Calculations on CdF2·2H2O [I-4m2] with r²SCAN+rVV10 yield a G of 19 GPa and a Young's modulus of elasticity of 52 GPa.
Calculations on Ni2Si4O11 [P1, triclinic] with r²SCAN+U yield a formation energy of -2.37 eV per atom.
Calculations on Al7VO12 [R3, rhombohedral] with r²SCAN+U yield a bulk modulus of 252 GPa.
With r2SCAN, we obtain for a NaRhS2(10-14) slab [R-3m, rhombohedral] an IP of 4.67 eV.